Q: What does PET-OMAD-S (machine-learned potential) give for Zn2HgCdTe4 (P-4m2)?
A: The K0 is 44 GPa.

Task: estimate the DFT (r2SCAN) result for LaCmCl6 (P-6).
Answer: directionally averaged hole effective mass (harmonic mean) 2.100 m_e, Hill shear modulus 19.67 GPa, Young's modulus (Voigt–Reuss–Hill average) 50.43 GPa, maximum zone-centre vibrational frequency of the computational cell 259.6 cm-1, highest spin moment of any atom 6.534 Bohr magnetons and CmCl₃–LaCl3 mixing energy E_mix (parent space group P63/m) 3.829 meV atom⁻¹

Q: What does DFT (r2SCAN) give for gallium incorporated on the gold sublattice (GaAu) in AuHf4GeN2 (P-6m2) (substitution level 1/4) (remark: doubtful)?
A: The D(E) averaged from about 0.4 eV below to about 0.4 eV above EF is 0.356 states/eV per atom.

Task: estimate the PBEsol+SOC result for Pt2CoCr (P4/mmm) (remark: doubtful).
Answer: net spin moment 0.29 μB/atom

Q: What does hybrid DFT (HSE06) give for the (101) surface of Pt4AgCu5 (P4/mmm) (10.8 Å film)?
A: The D(E) averaged from about 0.2 eV below to about 0.2 eV above EF is 0.362 states/eV per atom.

Task: estimate the DFT (PBEsol) result for a Ni2Pt(001) slab (I4_1/amd) (11.0 Å thick film).
Answer: E_surf 2.26 J m⁻²

Task: estimate the hybrid DFT (HSE06) result for Ba2NCl (R-3m).
Answer: calculated largest energy gap near the Fermi level 1.960 eV and calculated E_LUMO − E_HOMO 1.960 eV

Task: estimate the PET-OMat-S (machine-learned potential) result for InZn3Ca4 (I4/mmm).
Answer: volume per atom 26.1 A^3/atom